Calculated properties

individual tungsten atom adsorbed on Al(111) with 1/4 ML of tungsten embedded in the first atomic layer by RPBE (remark: the same calculation in r2SCAN+rVV10 missed its lab check on metal adatoms; the adatom is partly embedded, or the surface buckles under it; the added element's arrangement is assumed) -> adsorption energy relative to the free atom (negative = bound) -5.217 eV
a single Ti adatom on Ru(0001) under 1.5% of biaxial compression by RPBE (remark: the same calculation in r2SCAN+rVV10 missed its lab check on metal adatoms) -> adsorption energy relative to the free atom (negative = bound) -5.545 eV
single Sn atom adsorbed on Ir(100) by GGA-PBEsol (remark: the same calculation in r2SCAN+rVV10 missed its lab check on metal adatoms) -> adsorption energy relative to the free atom (negative = bound) -5.948 eV
a single Os adatom on Hf(0001) by r2SCAN+rVV10 (remark: this method missed its lab check on metal adatoms; the program warned about an electronic state; the slab's magnetism may be an artefact) -> adsorption energy relative to the free atom (negative = bound) -7.814 eV
isolated Al adatom on single-layer MoTe$_{2}$ by rev-vdW-DF2 (remark: the same calculation in r2SCAN+rVV10 missed its lab check on metal adatoms; the program warned about an electronic state) -> adsorption energy relative to the free atom (negative = bound) -1.334 eV
a single Ir adatom on monolayer WSe2 by GGA-PBEsol (remark: the same calculation in r2SCAN+rVV10 missed its lab check on metal adatoms) -> adsorption energy relative to the free atom (negative = bound) -3.452 eV
single Co adatom on the Mo(110) surface alloy with 25 at.% Ta in the outermost layer by r2SCAN+rVV10 (remark: this method missed its lab check on metal adatoms; functionals disagree on its spin; the added element's arrangement is assumed) -> adsorption energy relative to the free atom (negative = bound) -4.329 eV
a single Fe adatom on Ta(100) by GGA-PBEsol (remark: the same calculation in r2SCAN+rVV10 missed its lab check on metal adatoms; functionals disagree on its spin) -> adsorption energy relative to the free atom (negative = bound) -5.843 eV
single Ru adatom on the Cu(100) surface alloy with 25 at.% Sn in the outermost layer by r2SCAN+rVV10 (remark: this method missed its lab check on metal adatoms; a lower site may have been missed; the adatom is metastable, as it's lower once it enters or rearranges the surface; the adatom is partly embedded, or the surface buckles under it; the added element's arrangement is assumed) -> adsorption energy relative to the free atom (negative = bound) -3.793 eV
single C atom adsorbed on W(211) by GGA-PBEsol (remark: not checked against measurements) -> adsorption energy relative to the free atom (negative = bound) -8.156 eV
a single O adatom on Pd(100) by GGA-PBEsol (remark: not checked against measurements) -> adsorption energy relative to the free atom (negative = bound) -4.823 eV
single Cl atom adsorbed on Zn(0001) by r2SCAN+rVV10 (remark: not checked against measurements) -> adsorption energy relative to the free atom (negative = bound) -3.199 eV
a single Sb adatom on Zr(0001) by GGA-PBEsol (remark: not checked against measurements) -> adsorption energy relative to the free atom (negative = bound) -4.824 eV
isolated Bi atom adsorbed on a bare, distorted cubic TaN(100) slab by r2SCAN+rVV10 (remark: this method missed its lab check on metal adatoms; the slab's magnetism may be an artefact; a soft, vacancy-free slab, unlike the real crystal) -> adsorption energy relative to the free atom (negative = bound) -2.701 eV
single Bi atom adsorbed on clean WC(0001) with W as the outermost layer by rev-vdW-DF2 (remark: the same calculation in r2SCAN+rVV10 missed its lab check on metal adatoms) -> adsorption energy relative to the free atom (negative = bound) -4.258 eV
a single Cl adatom on monolayer h-BN by rev-vdW-DF2 (remark: not checked against measurements) -> adsorption energy relative to the free atom (negative = bound) -0.720 eV
a single Sn adatom on Rh(111) by RPBE (remark: the same calculation in r2SCAN+rVV10 missed its lab check on metal adatoms) -> adsorption energy relative to the free atom (negative = bound) -4.069 eV
single B atom adsorbed on Pt(100) by GGA-PBEsol (remark: not checked against measurements) -> adsorption energy relative to the free atom (negative = bound) -8.529 eV
Zr adatom on single-layer 1T-ZrS$_{2}$ by GGA-PBEsol (remark: the same calculation in r2SCAN+rVV10 missed its lab check on metal adatoms) -> adsorption energy relative to the free atom (negative = bound) -6.705 eV
a single Ag adatom on bare MgO(100) by GGA-PBEsol (remark: the same calculation in r2SCAN+rVV10 missed its lab check on metal adatoms) -> adsorption energy relative to the free atom (negative = bound) -0.629 eV
a single N adatom on monolayer MoSe2 by r2SCAN+rVV10 (remark: not checked against measurements; the adatom is metastable, as it's lower once it enters or rearranges the surface) -> adsorption energy relative to the free atom (negative = bound) -1.878 eV
single Ta adatom on Au(111) with both in-plane lattice constants reduced by 1.5% by r2SCAN+rVV10 (remark: this method missed its lab check on metal adatoms; the adatom is metastable, as it's lower once it enters or rearranges the surface) -> adsorption energy relative to the free atom (negative = bound) -4.302 eV
Mn adatom on clean wz-ZnO(10$\bar{1}$0), single-adatom limit by HSE06+D3(BJ)//r2SCAN+rVV10 (remark: the same calculation in r2SCAN+rVV10 missed its lab check on metal adatoms; the adatom is metastable, as it's lower once it enters or rearranges the surface) -> adsorption energy relative to the free atom (negative = bound) -1.963 eV
a single Cl adatom on bare CoSi2(111), ending in a Si-Co-Si trilayer by rev-vdW-DF2 (remark: not checked against measurements) -> adsorption energy relative to the free atom (negative = bound) -3.235 eV
single Pt adatom on Ti(0001) with both in-plane lattice constants reduced by 3% by GGA-PBEsol (remark: the same calculation in r2SCAN+rVV10 missed its lab check on metal adatoms; probably depends on the cell's size; the program warned about an electronic state; the clean slab's structure differs between functionals) -> adsorption energy relative to the free atom (negative = bound) -7.947 eV
Cl adatom on single-layer 1T-SnS$_{2}$ by rev-vdW-DF2 (remark: not checked against measurements) -> adsorption energy relative to the free atom (negative = bound) -0.957 eV